CrVO3 [R-3] was studied in hybrid DFT (HSE06), where its magnetic moment per atom equals 0.0 Bohr magnetons per atom.